First-principles data

Formula	Symmetry	Theory	B$_{0}$ [GPa]
Ti10Al3Sb3	P-62m	r2SCAN	120
monoclinic Sr$_{2}$MnP$_{3}$O$_{11}$	P2$_{1}$/c	r2SCAN+U	68
triclinic Fe$_{3}$MnBi$_{4}$O$_{12}$	P1	r2SCAN+U	67
cubic CrCsN$_{2}$	Fd-3m	r2SCAN	113
Nb3Au2	I4/mmm	r2SCAN	187
orthorhombic Ga$_{2}$Cu$_{3}$Sr	Cmcm	r2SCAN	77
CsCrV2O7	P2/c, no. 13	r2SCAN	69
monoclinic RhBa$_{2}$Ge	P2$_{1}$/m	r2SCAN	34
orthorhombic VTaO$_{5}$	Pnma	r2SCAN	124
tetragonal Sr$_{5}$Br$_{8}$Cl$_{2}$	P4/n	r2SCAN	29
monoclinic HfCeF$_{7}$	P2$_{1}$	r2SCAN+rVV10	28
orthorhombic SnNi$_{2}$Ge	Pbcm	r2SCAN	130